Simulation summary

With LAK on r2SCAN geometries, we obtain for an In atom (bonded to 5 O; 2.89 Å from the defect) at interstitial H (charge -1; as a hydroxyl; nearest metals Ga at 2.4 Å, In at 2.6 Å, Zn at 2.7 Å, In at 2.7 Å and In at 2.9 Å) in amorphous 3:1:2 indium-gallium-zinc oxide (remark: such values missed their lab check, which had only other elements; a learned potential made the glass; metals trap two of the electrons, and in HSE06 such forms are almost never as stable as charge +1; includes a lasting rearrangement of the glass) a nuclear quadrupole interaction constant C_Q(¹¹⁵In) of -205 MHz.
With PBEsol, we obtain for the band of the Hf-Cl stretch of Cl bonded to Hf (mixed with the motion of the slab's own bonds; the lower in wavenumber of 2 such; one mode per cell) at the reacting site after the step N-H* + HfCl4 → N-HfCl3* + HCl on Si(100)-(2×1), with one NH2 and one H on each dimer, and every NH2 on the same side of the row (1.2 nm² cell) (remark: the product may have lower forms) a d_avg of the bonds involved in the stretching mode of 2.403 Å.
Calculations on one N2 molecule in low-k organosilicate glass (SiCOH) with a 2:3 CH3:Si ratio (Si27C18O45H54 supercell) (most stable site in a single supercell, center 2.82 Å from the nearest unperturbed host atom, shortest guest–host distance d(N–H) = 2.68 Å, static) with r2SCAN+rVV10 (remark: the glass is a bond-switching model) yield a net charge of the molecule from Bader analysis of -0.01 e, a bond distance within the molecule of 1.112 Å, a largest single-atom displacement of the glass network of 0.17 Å and a glass deformation energy E_def of 0.01 eV.
With r2SCAN, we obtain for MoPt2-type WPt2 (lattice parameters a < b < c) a unit cell dimension a of 2.773 Å, a b of 3.956 Å and a length of lattice vector c of 8.300 Å.
With ωB97M-V//r2SCAN+rVV10, we obtain for the reaction NH2* → NH* + H* (decomposition of an adsorbed fragment; the group's H moves to a surface N atom that is three or more bonds from its site, and its N atom bonds to a surface Ga atom that is two bonds from its site) at two bonded surface atoms (Ga-NH2 and N-H) on GaN (11-20) surface, otherwise clean (surface cell area 1.14 nm²) (remark: r2SCAN+rVV10 missed its lab check on barriers) a forward activation energy of 1.94 eV and an activation energy for the back reaction of 0.16 eV.
Calculations on the gas-phase dissociation AlH2Ph → AlH2 + Ph with B2GP-PLYP-D3(BJ)//ωB97X-D3(BJ) (remark: not checked against measurements) yield a bond dissociation energy D_0 of 4.01 eV.
With harmonic transition-state theory on rev-vdW-DF2, we obtain for Cu(acac)2(ad) + O(ad) → Cu(CH3C(O)CHC(CH2)O)(acac)(ad) + OH(ad) on the (111) face of copper (acac: acetylacetonate) (remark: this method missed its lab check on barriers; the barrier may be too low, as DFT didn't follow the whole path) a log10 of the reverse rate constant in s⁻¹ at 300 °C, per site at unit coverages of 6.4.
With transition-state theory on optB88-vdW//r2SCAN+rVV10, we obtain for HfI4 adsorbed on OH-terminated a-MoO3 (4.1 OH/nm²) as a model for molybdenum native oxide (1.46 nm² surface unit cell) (remark: not checked against measurements; includes a rearrangement of the surface; one patch of a glass that a learned potential made) an Arrhenius activation energy for molecular desorption (250 °C) of 1.42 eV, a log10 of the rate constant for non-dissociative desorption in s⁻¹ at 150 °C of 1.2, a log10 of the rate constant for non-dissociative desorption in s⁻¹ at 250 °C of 4.5, a log10 of the rate constant for non-dissociative desorption in s⁻¹ at 350 °C of 6.7 and a log10 of the rate constant for non-dissociative desorption in s⁻¹ at 450 °C of 8.2.
Calculations on gaseous SnH(OMe)2 (name: hydridodimethoxotin) with r2SCAN-D4//ωB97X-D3(BJ) (remark: not checked against measurements) yield a vertical ionization potential of 8.15 eV, an adiabatic ionisation potential (AIP) of 7.44 eV, an EA (vertical) of 1.66 eV, an EA (adiabatic) of 2.44 eV and an anion VDE of 3.05 eV.
With HSE06-D3(BJ)//r2SCAN+rVV10, we obtain for the reaction SiH4(g) → SiH3* + H* (dissociative adsorption; SiH3 goes to the N atom and H to the Al atom) at two bonded surface atoms (bare Al and bare N) on adsorbate-free AlN(10-10) (surface cell area 1.23 nm²) (remark: r2SCAN+rVV10 missed its lab check on barriers) a barrier height referenced to the adsorbed state of -0.01 eV, a transition state energy with respect to the isolated reactants of -0.68 eV and an activation energy for the back reaction of 2.09 eV.
Calculations on the aqueous equilibrium [WO3(OH)]⁻ + H3PO4 + H2O ⇌ [WO2(HPO4)(OH)(H2O)2]⁻ (ligand, in any protonation state: phosphate) with ωB97M-V/SMD//B3LYP-D4 with 12 explicit outer waters (remark: not checked against measurements, and ωB97M-V/SMD's mean absolute error on binding constants is 1.8 log units) yield a decimal logarithm of the equilibrium constant K at 25 °C of 6.6 and a standard reaction Gibbs energy at 25 °C of -37.9 kJ/mol.
Calculations on sulfur incorporated on the oxygen sublattice (SO) in ferroelectric LiTaO3 (#161) with HSE06 (remark: the host's gap is unsure) yield a (4+/2+) defect level above the top of the valence band of 2.34 eV, a (4+/2+) defect level below the bottom of the conduction band of 3.15 eV, a (2+/0) defect level above the top of the valence band of 2.70 eV and a (2+/0) defect level below the bottom of the conduction band of 2.78 eV.
With rev-vdW-DF2//r2SCAN+rVV10, we obtain for the reaction Si* + F* + CH4(g) → Si(CH3)* + HF(g) at a top Si atom (originally bonded to 3 O and 1 F) on a-SiO2 with an areal fluorine density of 4.1×10¹⁴ cm⁻² (surface unit cell of 1.45 nm²) (remark: not checked against measurements; one patch of a glass that a learned potential made) an energy change on ligand uptake of 1.34 eV.
With ωB97M-V/SMD//B3LYP-D4, we obtain for the aqueous cleavage of the Si-N bond of SiF3-N(SiH3)2 (a cluster model of silicon nitride) by water (helped by F⁻) (3 further explicit waters, etchant at 1 mol/L, associative path) (remark: this method missed its lab check; ωB97M-V's Si-N barriers are far below those from measured etch rates) a gas-phase electronic contribution to the activation free energy at 25 °C of 43.2 kJ/mol, a solvation contribution to the Gibbs free energy of activation (implicit solvent, 25 °C) of 35.4 kJ/mol, a ZPE correction to the activation free energy at 25 °C of -11.9 kJ/mol, a thermal correction to ΔH‡ at 25 °C (ZPE not included) of -2.5 kJ/mol and an entropic contribution (−TΔS‡) to the Gibbs free energy of activation at 25 °C of 3.6 kJ/mol.
With detailed balance with unit sticking on optB88-vdW//rev-vdW-DF2, we obtain for Al(CH3CH(CH2)CH3)2(Me-amd)(ads) on RhAl(110) (Al/Rh termination) (Me-amd: N,N'-dimethylacetamidinate) (remark: the same calculation in rev-vdW-DF2 missed its lab check on binding energies) a log₁₀ of the desorption rate coefficient in s⁻¹ at 200 °C of -0.2, a log₁₀ of the desorption rate coefficient in s⁻¹ at 300 °C of 3.6 and a log₁₀ of the desorption rate coefficient in s⁻¹ at 400 °C of 6.3.
With rev-vdW-DF2, we obtain for CH3NH2* dissociation into CH3* and NH2* on the Co/Si-terminated CoSi2(110) surface (remark: not checked against measurements) a reaction energy at infinite separation of the adsorbed species of -0.70 eV.